Task: estimate the HISS result for the Sb-Si pair (Sb_Si–Si_i) in diamond cubic Si (total magnetic moment 0 μB for q = +3 and 1 μB for q = +2, metastable configuration at q = +2) (remark: the pair isn't bound at some charges).
Answer: mass-weighted displacement ΔQ between the charge states (+3/+2) 2.85 amu^½ Å and largest displacement of an atom between the charge states (+3/+2) 0.48 Å

Q: What does r2SCAN+rVV10 give for the reaction O-H* + MnCp2 → O-Mn(C5H5)* + CpH (first ligand exchange) on hydroxylated α-Al2O3(0001), with 15.3 bridging OH per nm² (1.37 nm² cell) (remark: this method missed its lab check on barriers; a higher saddle may lie on the way; a spin crossing wasn't calculated; the saddle covers only a later part of the step; the saddle covers only part of the step)?
A: The reverse barrier (from the adsorbed products) is 0.11 eV.

Q: What does LAK on r2SCAN geometries give for a Zn atom (bonded to 4 O at 1.94 to 2.01 Å) in amorphous indium gallium zinc oxide with an atomic ratio of In:Ga:Zn = 5:1:6 (quenched structure 7, no defects) (remark: such values missed their lab check; a learned potential made the glass)?
A: The quadrupole coupling C_Q of ⁶⁷Zn is -11.8 MHz.

Q: What does RPBE//rev-vdW-DF2 give for C2H2 adsorbed on Al/Cu-terminated η2-CuAl(001) (axes b < c < a) (remark: the same calculation in rev-vdW-DF2 missed its lab check on binding energies)?
A: The harmonic free energy of adsorption at 10 Pa (200 °C) is -0.37 eV, the harmonic free energy of adsorption at 10 Pa (300 °C) is -0.12 eV and the harmonic free energy of adsorption at 10 Pa (400 °C) is 0.13 eV.

Q: What does RPBE on r2SCAN geometries give for Pt incorporated on the B sublattice (Pt_B) in ZrB2 in P6/mmm (rich limits from the elemental reference phases or the onset of spontaneous vacancy formation, neglecting secondary compound phases) (remark: not checked against measurements; may not be converged with the cell's size)?
A: The solution energy (Zr-rich, Pt from bulk Pt) is 2.05 eV and the solution energy (B-rich, Pt from bulk Pt) is 3.55 eV.

Task: estimate the HSE06-D3(BJ)//r2SCAN+rVV10 result for the reaction O-H* + MoO2Cl2 → O-MoO2Cl* + HCl (first ligand exchange) on hydroxylated wurtzite ZnO(10-10), with 3.0 terminal OH, 3.0 bridging OH and 3.0 H2O per nm² (1.34 nm² cell) (remark: not checked against measurements; includes a rearrangement of the surface; other bonds change too).
Answer: adsorption energy before reaction (negative if bound) -1.43 eV

Q: What does HSE06 give for the Fe-O pair (Fe_Ga–O_N) in α-GaN (charge +1, spin 5/2, about Cs symmetry, nucleus: N with 1 Fe at 1.94 Å and 3 Ga at 1.95 to 1.96 Å, 1.94 Å from the atom with the most spin)?
A: The principal ¹⁴N hyperfine value (smallest in size) is 3.94 MHz, the principal ¹⁴N hyperfine value (middle in size) is 3.97 MHz, the principal ¹⁴N hyperfine value (largest in size) is 6.88 MHz and the core-polarization part of the isotropic ¹⁴N hyperfine coupling is -1.72 MHz.

Task: estimate the PBEsol on HSE06 geometries result for the B-Hf pair (B_Al–Hf_Al) in 2H-AlN (charge 0, spin 1/2, about C1 symmetry, nucleus: Hf with 5 N at 2.06 to 2.82 Å, part of the defect and with the most spin).
Answer: net spin on the atom (in its Voronoi cell) 0.340 electrons